DFT results

| compound | space group | functional | remark | result |
|---|---|---|---|---|
| Au$_3$Pd/Pd/Au(111) surface (T = 400 °C, p = 10000 Pa) | - | VASP (RPBE) | counted from water less hydrogen | energy of adsorbed O 2.04 eV |
| P$_2$Th | P4/nmm | r²SCAN+rVV10 | - | density 7.45 g/cm³; energy above competing phases 89 meV/atom; cohesive energy 5.67 eV/atom; states at Fermi level 0.33 per eV per atom |
| CGdRu$_2$Si | Cmcm | r2SCAN | - | formation energy -0.7 eV per atom |
| MgRh2Ge | Fm-3m | r2SCAN | - | density 9.07 g/cm³; energy above competing phases -5 meV/atom; cohesive energy 4.76 eV/atom; states at Fermi level 0.27 per eV per atom |